First-principles data

Within r2SCAN, a Mg monovacancy neighboring a Sc-on-Mg substitution (V_Mg–Sc_Mg) in magnesium oxide (most stable configuration on the diffusion path) (remark: not checked against measurements) is found to have a lowest principal value of the elastic dipole (positive if it expands the crystal) (charge -1, Fermi level at the valence band top) of 4.7 eV, a middle principal value of the elastic dipole (positive if it expands the crystal) (charge -1, Fermi level at the valence band top) of 5.7 eV and a highest principal value of the elastic dipole (positive if it expands the crystal) (charge -1, Fermi level at the valence band top) of 6.2 eV.
Within HSE06, an Al monovacancy neighboring a N-on-O substitution (V_Al–N_O) in rhombohedral perovskite LAO (minimum-energy configuration at every charge state) (remark: rough, as the host's stress is far from linear; the supercell may bias an open shell's anisotropy; not checked against measurements) is found to have a lowest principal value of the elastic dipole (positive if it expands the crystal) (charge +1, Fermi level at the valence band top) of 2.9 eV, a middle principal value of the elastic dipole (positive if it expands the crystal) (charge +1, Fermi level at the valence band top) of 5.2 eV and a highest principal value of the elastic dipole (positive if it expands the crystal) (charge +1, Fermi level at the valence band top) of 14.8 eV.